DFT results

Compound & Symmetry & System & Functional & Distance from S to Ga (the nearest Ga) [Å] & Stretching force constant between S and Ga (the nearest Ga) [eV/Å²] & Distance from S to Ga (the 2nd to 3rd nearest Ga) [Å] & Stretching force constant between S and Ga (the 2nd to 3rd nearest Ga) [eV/Å²] \\
\hline
β-Ga2O3 & C2/m & S on O's site, threefold (two octahedral Ga neighbors) O site, neutral & DFT-r2SCAN & 2.18 & 11.1 & 2.28 & 7.3 \\